Simulation summary

1. Mn1 Nb1 O6 W1 in P42nm, #102: PBE magnetization M 0.0 μ_B/atom
2. H1 Lu3 O10 Ta2 in P21/c, #14: r2SCANh formation energy -3.4 eV/atom
3. Ag1 Co1 Cs3 O4 in C2/m, #12: r²SCAN ρ 4.40 g/cm^3, cohesion energy 3.56 eV/atom
4. F3 Tl1 Zn1 in Pm-3m, #221: PBE magnetization M 0.0 μ_B/atom
5. Co2NiB3 in P21/m: PBE magnetization M 0.0 μ_B/atom
6. La3 Pb1 Te3 in C2, #5: r2SCAN+rVV10 ρ 7.34 g/cm^3, ΔE vs. competing phases 13 meV per atom, cohesion energy 4.94 eV/atom
7. Al1 F6 Rb1 Sr1 in P3m1, #156: HSE06 calculated direct band gap 8.90 eV, ρ 3.84 g/cm^3, ΔE vs. competing phases 58 meV per atom
8. Ag1 O5 P1 Tc1 in Pna21, #33: r²SCAN formation energy -1.7 eV/atom
9. B2 Ir1 Os1 in P-6m2, #187: r²SCAN rigidity modulus 133.1 GPa, E 354 GPa
10. Ca1 Mn4 O5 in I-4, #82: r2SCAN+U max. atomic moment 3.98 μ_B, spontaneous magnetization 0.00 T, min(E_non-FM) − EFM -139 meV per magnetic atom
11. La2RuI2 in P-3m1: r2SCAN+rVV10 formation energy -1.0 eV/atom
12. Ge1 Hg1 Se4 Zn1 in I-4, #82: HSE06 calculated direct band gap 1.59 eV
13. LiZn3 in Pm-3m: r²SCAN average volume per atom 14 A^3/atom
14. B2 Mn4 Mo1 P1 in I4/mcm, #140: r²SCAN ρ 7.04 g/cm^3, cohesion energy 4.64 eV/atom, D(EF) 0.474 per eV per atom
15. F6 Hg1 Tl2 Zn1 in R-3, #148: HSE06 calculated direct band gap 4.55 eV
16. Lu3Ni2CuAl3 in P-62m: r²SCAN formation energy -0.6 eV/atom
17. C1 Ca2 Sb2 Sc2 in I4/mmm, #139: r2SCAN+rVV10 formation energy -1.1 eV/atom
18. GdLu2ScAl4 in P4/mmm: r²SCAN magnetization M 0.9 μ_B/atom
19. CaSnF6 in R-3: r²SCAN formation energy -3.3 eV/atom
20. Mn1 Nb1 O4 in I41md, #109: r²SCAN magnetization M 0.7 μ_B/atom
21. F6 Li1 Lu1 Tl2 in Fm-3m, #225, compare: mixture: PBEsol volume calculated with the PBEsol functional 15.04 A^3/atom, PBEsol formation enthalpy ΔHf at 0 K -2.863 eV/atom
22. LiOH in P4/nmm: HSE06 calculated direct band gap 5.82 eV, ρ 1.41 g/cm^3, ΔE vs. competing phases -80 meV per atom [experiment: density 1.46 g/cm³]
23. Br2 K3 Te1 in P-62m, #189: PBE average volume per atom 41 A^3/atom
24. S1 Se1 Sn1 in P3m1, #156: r²SCAN ρ 4.88 g/cm^3, ΔE vs. competing phases 14 meV per atom